Calculated properties

r2SCAN meta-GGA gives Y7Pt3 (P63mc, #186) a zz component of the Pt electric-field-gradient tensor in its principal axis system of 30.9 ×10²¹ V/m² and an EFG asymmetry parameter η at the Pt site of 0.24. r2SCAN meta-GGA gives NiPdPtCu (I-4m2) a zz component of the Pt electric-field-gradient tensor in its principal axis system of 4.72 ×10²¹ V/m² and an EFG asymmetry parameter η at the Pt site of 0.00. r2SCAN+rVV10 predicts that the 197Au Mössbauer parameters of AuSnGeTe3 (P21/m, #11) has a QS(Au) of -2.93 mm/s, a zz component of the Au electric-field-gradient tensor in its principal axis system of -24.6 ×10²¹ V/m² and an EFG asymmetry parameter η at the Au site of 0.88. r2SCAN with HSE06 band edges predicts that a Fe substitutional on Zr in Sr2ZrO4 (Pbam, #55) (in the growth that favours it most) (remark: further charges may be stable) has a formation energy (charge +2, Fermi level at VBM) of 0.92 eV, a formation energy (charge +1, Fermi level at VBM) of 0.00 eV and a formation energy (charge 0, Fermi level at VBM) of 1.24 eV. r2SCAN+rVV10 with HSE06 band edges predicts that the Au self-interstitial in Au2(SeO3)2(SeO4) (Cmc21, #36) (in equilibrium with the phases into which the crystal would decompose) (remark: further charges may be stable) has a formation energy (charge +1, Fermi level at VBM) of -0.46 eV. r2SCAN meta-GGA predicts that Zn3Al2SeS5 (R3, #146) (remark: signs depend on the cell's orientation) has an ionic Pockels tensor component r33^ion of -0.22 pm/V. r2SCAN meta-GGA predicts that the 193Ir Mössbauer spectrum of Nb2V3Ir (P63/mmc) has a QS(Ir) of -1.81 mm/s, a zz component of the Ir electric-field-gradient tensor in its principal axis system of -11.8 ×10²¹ V/m² and an EFG asymmetry parameter η at the Ir site of 0.00. an optimally tuned hybrid with spin-orbit coupling predicts that Cs2AgVS4 (Fddd, #70) (on the r2SCAN+rVV10 structure) has a computed min. direct gap of 3.45 eV. r2SCAN with spin–orbit coupling gives FeCoGaAl (I-4m2) a Fe orbital magnetic moment (spin quantization axis along c) of 0.039 μB, a Co orbital magnetic moment (spin quantization axis along c) of 0.031 μB, a mL(Fe) with spins along the a direction of 0.047 μB and a mL(Co) with spins along the a direction of 0.037 μB. r2SCAN with spin–orbit coupling gives Sc6CoRh5 (Cmmm) a magnetocrystalline anisotropy energy per unit volume of 0.0060 MJ/m³ and a magnetic anisotropy energy (MAE) of 0.0073 meV per magnetic atom. r2SCAN with spin–orbit coupling gives ZrNiRhPt (Pmmm) a mL(Rh) with spins along the a direction of 0.007 μB. r2SCAN meta-GGA predicts that a film of Ta3Hf on amorphous SiO2 (remark: a learned potential made the glass; the effective work function missed its lab check) has an unrelaxed W_sep of 2.746 J/m^2. r2SCAN+rVV10 gives C19H14Cl2O2 (P-1, #2) an average C Bader charge of 0.10 e and an average H Bader charge of 0.07 e. GW (G₀W₀@r2SCAN) gives Cu2Al2SeS3 (C2, #5) a computed electronic band gap of 3.03 eV. r2SCAN with spin–orbit coupling gives Ti2RhAl3 (P63/mmc) a magnetocrystalline anisotropy energy per unit volume of 0.18 MJ/m³ and a magnetic anisotropy energy (MAE) of 0.053 meV per magnetic atom. r2SCAN+rVV10 predicts that the 197Au Mössbauer parameters of Rb4AuOBr (I4mm, #107) has a QS(Au) of -0.11 mm/s, a zz component of the Au electric-field-gradient tensor in its principal axis system of -1.04 ×10²¹ V/m² and an EFG asymmetry parameter η at the Au site of 0.00. r2SCAN meta-GGA predicts that HfTaZn4 (F-43m, #216) (remark: The state that began with all its spins parallel has moments of quite other sizes, and lies 20 meV per spin above this order in r2SCAN, which is far more than in the model. So its spins don't follow the model, and none of these values can be relied on) has a paramagnetic Curie temperature θp of 124 K. r2SCAN+rVV10 gives Rb3Ce3USe8 (R-3m, #166) an E_VBM − E_VBM(opposite spin) of 1.62 eV and a fully spin-polarised energy range at the bottom of the conduction band of 0.91 eV. r2SCAN+rVV10 gives Pa-3 PdSb2(111) on Fd-3m HfW2(111) (remark: the work of separation and contact potential missed their lab checks) a Φ(PdSb2) − Φ(HfW2) of -0.44 eV. r2SCAN meta-GGA predicts that Sc4Pd2AuZn (R-3m, #166) has a zz component of the Au electric-field-gradient tensor in its principal axis system of 1.32 ×10²¹ V/m² and an EFG asymmetry parameter η at the Au site of 0.00. r2SCAN meta-GGA gives YAuSe2 (Ama2, #40) a zz component of the Au electric-field-gradient tensor in its principal axis system of -28.7 ×10²¹ V/m², an EFG asymmetry parameter η at the Au site of 0.64, an Au quadrupolar coupling magnitude of 379 MHz and a maximum gold nuclear quadrupole resonance (NQR) frequency of 202 MHz. r2SCAN with HSE06 band edges predicts that Si on V's site in CaBi6V4O20 (P-1) (site 2i at 0.34 0.38 0.25, in the growth that favours it most) (remark: further charges may be stable) has a defect formation energy E^f for a mid-gap Fermi level of 0.30 eV. r2SCAN+rVV10 predicts that Na4UZr3Te8 (R-3m, #166) has a zz component of the Zr electric-field-gradient tensor in its principal axis system of -2.66 ×10²¹ V/m², an EFG asymmetry parameter η at the Zr site of 0.96, a Zr quadrupolar coupling magnitude of 11.3 MHz and a maximum zirconium nuclear quadrupole resonance (NQR) frequency of 3.01 MHz. r2SCAN+rVV10 predicts that Cs2MnPu2Se6 (C2/m, #12) has a mean energy of the filled plutonium 5f states measured from the valence band edge of -1.44 eV, a selenium 4p occupation number per atom of 4.6 and a mean energy of the filled selenium 4p states measured from the valence band edge of -2.13 eV. HSE06 hybrid DFT predicts that Rb2NaCdF6 (Fm-3m, #225) has a computed electronic band gap of 0.52 eV. r2SCAN+rVV10 predicts that Cs3Er2PuS6 (C2/m) (remark: 4f levels left out) has a spin-orbit-corrected formation energy per atom of -2.089 eV per atom. r2SCAN meta-GGA gives the 193Ir Mössbauer parameters of La6Ir2PtN (P21/c, #14) a QS(Ir) of 3.87 mm/s, a zz component of the Ir electric-field-gradient tensor in its principal axis system of 24.7 ×10²¹ V/m² and an EFG asymmetry parameter η at the Ir site of 0.31. r2SCAN meta-GGA gives PdAuGa4 (I41/amd, #141) a zz component of the Au electric-field-gradient tensor in its principal axis system of 1.83 ×10²¹ V/m² and an EFG asymmetry parameter η at the Au site of 0.00. r2SCAN with spin–orbit coupling gives Mg2CrSbO6 (P21/m, #11) a magnetocrystalline anisotropy energy per unit volume of 0.049 MJ/m³ and a magnetic anisotropy energy (MAE) of 0.031 meV per magnetic atom. r2SCAN with spin–orbit coupling predicts that Ba4ScRu3O12 (R-3m, #166) has a magnetocrystalline anisotropy energy per unit volume of 0.50 MJ/m³ and a magnetic anisotropy energy (MAE) of 0.29 meV per magnetic atom. r2SCAN meta-GGA predicts that CaIrPtSi2 (I-4m2, #119) has an Ir quadrupolar coupling magnitude of 227 MHz, a maximum iridium nuclear quadrupole resonance (NQR) frequency of 114 MHz, a zz component of the Pt electric-field-gradient tensor in its principal axis system of -4.61 ×10²¹ V/m², an EFG asymmetry parameter η at the Pt site of 0.00 and an EFG asymmetry parameter η at the Si site of 0.75. r2SCAN+rVV10 predicts that TlAuBr2 (C2/m, #12) has a zz component of the Au electric-field-gradient tensor in its principal axis system of -34.5 ×10²¹ V/m², an EFG asymmetry parameter η at the Au site of 0.38, an Au quadrupolar coupling magnitude of 457 MHz and a maximum gold nuclear quadrupole resonance (NQR) frequency of 234 MHz.